With SOGGA11, we obtain for FeOBr in P2/c a maximum local spin moment of 3.633 Bohr magnetons.
With r2SCANh, we obtain for a neutral hydrogen vacancy (V_H) in H2S2Sr in P-3m1 (supercell size: 45 atoms) (remark: doubtful: differences from other cells or methods may come from unequal k-meshes, smearings or other settings) a maximum local spin moment of 0.779 Bohr magnetons.
Calculations on a manganese dopant on a niobium site (Mn_Nb) in rhombohedral potassium niobate in R3m (1 in every 7 substituted) with DFT-PBEsol yield a maximum local spin moment of 2.564 Bohr magnetons.
With DFT-PBEsol, we obtain for CrMg2S8Y3 in R-3m a maximum local spin moment of 2.804 Bohr magnetons.
Calculations on a cobalt dopant on an iron site (Co_Fe) in calcite-type iron borate in R-3c (1 in every 8 substituted) with DFT-HSE06 yield a maximum local spin moment of 4.253 Bohr magnetons.
With AM05, we obtain for Ca2Ru3O8 in P1 (remark: doubtful: the moment doesn't fit the electron count, so bands are partly filled on this k-mesh) a maximum local spin moment of 1.047 Bohr magnetons.
With DFT-PBEsol, we obtain for the F8NiY2 (001) surface in C2/m (8.6 Å thick layer) a maximum local spin moment of 1.678 Bohr magnetons.
With LDA+U, we obtain for a 2D sheet of CuF12V2 a maximum local spin moment of 0.772 Bohr magnetons.